Computed values

Calculations on the $\mathrm{Vac_{Rh}}^{0}$ defect in SnRhS [No. 61] with r2SCAN yield a change of the net moment by a vacancy of 0.95 μB. Calculations on the $\mathrm{Vac_{O}}^{0}$ defect in Ti$_{2}$PbBaO$_{6}$ [No. 38] with r2SCAN yield a change of the net moment by a vacancy of 0.00 μB. With r2SCAN, we obtain for the $\mathrm{Vac_{Cd}}^{0}$ defect in Cd$_{5}$Au$_{2}$Ca [No. 71] a change of the net moment by a vacancy of 0.00 μB. With r2SCAN, we obtain for the $\mathrm{Vac_{O}}^{0}$ defect in pyrochlore Ir$_{2}$In$_{2}$O$_{7}$ a change of the net moment by a vacancy of -2 μB. Calculations on the $\mathrm{Vac_{N}}^{0}$ defect in PtPdMo$_{3}$N [No. 198] with r2SCAN yield a change of the net moment by a vacancy of 0.00 μB. Calculations on the $\mathrm{Vac_{Zn}}^{0}$ defect in SnIn$_{2}$ZnP$_{4}$ [No. 82] with r2SCAN yield a change of the net moment by a vacancy of 0.00 μB. With r2SCAN, we obtain for a neutral Ga vacancy in BaGa2Se4 [Cccm] a change of the net moment by a vacancy of 1 μB. Calculations on the $\mathrm{Vac_{N}}^{0}$ defect in Mo$_{3}$N$_{2}$ [No. 166] with r2SCAN yield a change of the net moment by a vacancy of 0.00 μB. Calculations on a neutral Ga vacancy in K3GaSe3 [P21/c] with r2SCAN yield a change of the net moment by a vacancy of 1 μB. Calculations on the $\mathrm{Vac_{Se}}^{0}$ defect in In$_{2}$Cd$_{3}$Se$_{6}$ [No. 146] with r2SCAN+rVV10 yield a change of the net moment by a vacancy of 0.00 μB. With HSE06, we obtain for a neutral vacant Se site (Va_Se) in Cs2Se2Zn [Ibam, No. 72] a change of the net moment by a vacancy of 0.00 μB. With r2SCAN, we obtain for the $\mathrm{Vac_{Ti}}^{0}$ defect in CaTiB$_{2}$O$_{6}$ [No. 148] a change of the net moment by a vacancy of 0.00 μB. With r2SCAN, we obtain for the $\mathrm{Vac_{N}}^{0}$ defect in ZnBa$_{2}$N$_{2}$ [No. 139] a change of the net moment by a vacancy of 0.00 μB. Calculations on a neutral Co vacancy in SrCo2Al9 [P6/mmm] with r2SCAN yield a change of the net moment by a vacancy of 0.00 μB. With r2SCAN, we obtain for the $\mathrm{Vac_{N}}^{0}$ defect in InY$_{2}$N [No. 63] a change of the net moment by a vacancy of 0.44 μB. With r2SCAN+rVV10, we obtain for the $\mathrm{Vac_{Sb}}^{0}$ defect in LaSbS$_{3}$ [No. 14] a change of the net moment by a vacancy of 0.00 μB. Calculations on the $\mathrm{Vac_{Pt}}^{0}$ defect in Pt$_{2}$Ho$_{5}$Te$_{2}$ [No. 64] with r2SCAN (remark: 4f moments left out) yield a change of the net moment by a vacancy of 0.00 μB. Calculations on a neutral Hg vacancy in Hg5Te4Se [R3m] with r2SCAN+rVV10 yield a change of the net moment by a vacancy of 0.00 μB. With r2SCAN+rVV10, we obtain for the $\mathrm{Vac_{Se}}^{0}$ defect in RbSb$_{2}$Se$_{4}$ [No. 2] a change of the net moment by a vacancy of 0.00 μB. Calculations on the $\mathrm{Vac_{O}}^{0}$ defect in InBiTeO$_{6}$ [No. 163] with r2SCAN yield a change of the net moment by a vacancy of 0.00 μB. With r2SCAN, we obtain for the $\mathrm{Vac_{O}}^{0}$ defect in α-PbAlO$_{4}$B a change of the net moment by a vacancy of 0.00 μB. Calculations on the $\mathrm{Vac_{N}}^{0}$ defect in SnTi$_{3}$N$_{2}$ [No. 194] with r2SCAN yield a change of the net moment by a vacancy of 0.00 μB. With r2SCAN+U, we obtain for the $\mathrm{Va_{Cr}}^{0}$ defect in V$_{4}$CrFe$_{3}$O$_{16}$ [No. 5] a change of the net moment by a vacancy of 2 μB. With r2SCAN, we obtain for the $\mathrm{Vac_{Ca}}^{0}$ defect in Pd$_{6}$Ca$_{2}$Sb [No. 166] a change of the net moment by a vacancy of 0.00 μB.